Computed values

Within SCAN+rVV10, Mg₂SiS₄ (P3̄m1) (-1% uniaxial strain parallel to [112̄0]) is found to have a theoretical band gap of 2.79 eV.

Sn4Cd4Te3Se5 (Cmm2) was studied in hybrid DFT (HSE06), where its theoretical smallest direct gap equals 1.144 eV.

Within DFT (r2SCAN), Sc₄Sb₂GeP (P3̄m1) is found to have an elastic constant C33 of 133.0 GPa, an elastic constant C44 of 66.93 GPa, a Poisson's ratio (Hill average) of 0.297, a longitudinal speed of sound in a polycrystal of 5.144 km/s, a transverse speed of sound in a polycrystal of 2.762 km/s and an elastic Debye temperature of 324.9 K.

SrMnF₆ (P312) was studied in SCAN, where its largest spin moment on one atom equals 2.704 μB.